First-principles data

[MEAM (force field)] CoPt3 in C2/m, +3.6% biaxial strain in the (001) plane (remark: without LO-TO splitting): highest zone-center phonon frequency = 318 cm⁻¹
[PBEsol] tetragonal RbSr2Ca3 in #123: longitudinal speed of sound in a polycrystal = 3.032 km/s, transverse speed of sound in a polycrystal = 1.711 km/s, elastic Debye temperature = 154.2 K
[PET-OMat-S (machine-learned potential)] hexagonal Ta2GeC in #194: elastic constant C44 = 146.6 GPa, Poisson's ratio (Hill average) = 0.278, longitudinal speed of sound in a polycrystal = 5.200 km/s, transverse speed of sound in a polycrystal = 2.883 km/s, elastic Debye temperature = 394.1 K
[r2SCAN] tetragonal Ce4Mn4SiGe3 in #107: lattice constant a = 5.955 Å, lattice constant c = 12.90 Å, density = 7.452 g/cm³, mean distance to the nearest neighbour = 2.545 Å, shortest distance from Si to its first shell of neighbours = 2.373 Å, longest distance from Si to its first shell of neighbours = 2.373 Å
[PBEsol] rhombohedral BeZn4SSe4 in #160: lowest optical phonon at the zone centre (negative if imaginary) = 40.90 cm⁻¹
[r2SCAN] A15 Ti3Ir in Pm-3n, +3.6% biaxial strain in the (001) plane, other dimensions held: density of states within about 0.2 eV of the Fermi level = 1.298 states/eV per atom, energy relative to the unstrained cell = 40.98 meV/atom, mean in-plane stress, positive in tension = 10.85 GPa
[PBEsol] orthorhombic HfZr2Rh6Ga3 in #71: lowest optical phonon at the zone centre (negative if imaginary) = 100.4 cm⁻¹
[r2SCAN] monoclinic Pb2WO5 in #15: mean electron effective mass = 0.64 electron masses
[HSE06] monoclinic CdHgZn2Te4 in #8, uniaxial strain ε = +1% along [100]: lowest optical phonon at the zone centre (negative if imaginary) = 28.48 cm⁻¹
[r2SCAN] cubic Ba2CdIn in #225: formation energy = -0.45 eV per atom
[PBEsol] CaIn2PbBr6 in R3: static dielectric constant = 14.4
[WC] CrB-type YGe in Cmcm, -0.8% biaxial strain in the (001) plane: density of states within about 0.2 eV of the Fermi level = 0.523 states/eV per atom, mean Fermi velocity = 4.427 10⁵ m/s
[PBEsol] TaMoAu in Cmmm: bulk modulus = 230 GPa
[DD-RSH-CAM] trigonal Sc3LuO6 in #156: computed band gap = 6.69 eV
[r2SCAN] monoclinic LaScTa2O8 in #5, -2% (100) biaxial strain: static dielectric constant = 28.5
[PBEsol] tetragonal Hf3Mn2Pd in #123: computed band gap = 0.00 eV